P-type carriers in strontianite (SrCO3) in Pnma was studied in HSE06 with spin–orbit coupling, where its highest power factor normalised by the relaxation time at 300 K equals 18 ×10¹⁰ W/(m K² s), its highest power factor normalised by the relaxation time at 600 K equals 31 ×10¹⁰ W/(m K² s) and its highest power factor normalised by the relaxation time at 900 K equals 37 ×10¹⁰ W/(m K² s).

P-type carriers in CsGaS2-mC16 was studied in r2SCAN with spin–orbit coupling, where its highest power factor normalised by the relaxation time at 300 K equals 9.8 ×10¹⁰ W/(m K² s), its highest power factor normalised by the relaxation time at 600 K equals 20 ×10¹⁰ W/(m K² s) and its highest power factor normalised by the relaxation time at 900 K equals 27 ×10¹⁰ W/(m K² s).

Within HSE06 with spin–orbit coupling, conduction electrons in Ca4 N4 Ti1 in P-1 is found to have a highest power factor normalised by the relaxation time at 300 K of 3.0 ×10¹⁰ W/(m K² s), a highest power factor normalised by the relaxation time at 600 K of 8.1 ×10¹⁰ W/(m K² s) and a highest power factor normalised by the relaxation time at 900 K of 14 ×10¹⁰ W/(m K² s).

Conduction electrons in B6 Br1 Cs3 H12 S4 in P63mc was studied in r2SCAN with spin–orbit coupling, where its highest power factor normalised by the relaxation time at 300 K equals 16 ×10¹⁰ W/(m K² s), its highest power factor normalised by the relaxation time at 600 K equals 27 ×10¹⁰ W/(m K² s) and its highest power factor normalised by the relaxation time at 900 K equals 29 ×10¹⁰ W/(m K² s).

Conduction electrons in Mo1 O12 Y6 in R-3 was studied in r2SCAN with spin–orbit coupling (remark: The electrons are so heavy that they may hop rather than move in bands, which the calculation assumes), where its highest power factor normalised by the relaxation time at 300 K equals 4.5 ×10¹⁰ W/(m K² s), its highest power factor normalised by the relaxation time at 600 K equals 3.3 ×10¹⁰ W/(m K² s) and its highest power factor normalised by the relaxation time at 900 K equals 2.9 ×10¹⁰ W/(m K² s).

Within r2SCAN with spin–orbit coupling, holes in PdTeI2 in P-1 (remark: The undoped crystal's own electrons and holes change the coefficient by 10 μV/K or more up to 10¹⁸ per cm³ at 300 K, up to 10²⁰ at 600 K and up to 10²⁰ at 900 K, and the second set's often at heavier doping and lower temperature too. Those values, of which some even have their sign reversed, hang on the gap, and on giving electrons and holes the same relaxation time. r2SCAN usually makes a gap too narrow. HSE06 gives these bands a gap of 0.49 eV) is found to have a maximum PF/τ at 300 K with a Seebeck coefficient of at least 100 μV/K in magnitude of 5.6 ×10¹⁰ W/(m K² s).

P-type carriers in Cl1 Dy1 H2 O2 in P21/m was studied in r2SCAN with spin–orbit coupling, where its maximum PF/τ at 300 K with a Seebeck coefficient of at least 100 μV/K in magnitude equals 7.8 ×10¹⁰ W/(m K² s).

Holes in MgHgS2 in Cm was studied in HSE06 with spin–orbit coupling, where its maximum PF/τ at 300 K with a Seebeck coefficient of at least 100 μV/K in magnitude equals 7.8 ×10¹⁰ W/(m K² s).

P-type carriers in gamma-PdCl2 was studied in HSE06 with spin–orbit coupling, where its highest power factor normalised by the relaxation time at 300 K equals 7.4 ×10¹⁰ W/(m K² s), its highest power factor normalised by the relaxation time at 600 K equals 23 ×10¹⁰ W/(m K² s) and its highest power factor normalised by the relaxation time at 900 K equals 34 ×10¹⁰ W/(m K² s).

Within r2SCAN with spin–orbit coupling, p-type carriers in Cd1 Hg2 S3 in Cc (remark: The undoped crystal's own electrons and holes change the coefficient by 10 μV/K or more up to 10¹⁹ per cm³ at 600 K and up to 10¹⁹ at 900 K, and the second set's often at heavier doping and lower temperature too. Those values, of which some even have their sign reversed, hang on the gap, and on giving electrons and holes the same relaxation time. r2SCAN usually makes a gap too narrow. HSE06 gives these bands a gap of 0.94 eV) is found to have a highest power factor normalised by the relaxation time at 300 K of 14 ×10¹⁰ W/(m K² s), a highest power factor normalised by the relaxation time at 600 K of 38 ×10¹⁰ W/(m K² s) and a highest power factor normalised by the relaxation time at 900 K of 61 ×10¹⁰ W/(m K² s).

Within r2SCAN with spin–orbit coupling, conduction electrons in Al1 B1 O4 Pb1 in Pnma is found to have a highest power factor normalised by the relaxation time at 300 K of 16 ×10¹⁰ W/(m K² s), a highest power factor normalised by the relaxation time at 600 K of 30 ×10¹⁰ W/(m K² s) and a highest power factor normalised by the relaxation time at 900 K of 40 ×10¹⁰ W/(m K² s).

Conduction electrons in δ-K3AlF6 was studied in HSE06 with spin–orbit coupling, where its highest power factor normalised by the relaxation time at 300 K equals 3.1 ×10¹⁰ W/(m K² s), its highest power factor normalised by the relaxation time at 600 K equals 8.7 ×10¹⁰ W/(m K² s) and its highest power factor normalised by the relaxation time at 900 K equals 16 ×10¹⁰ W/(m K² s).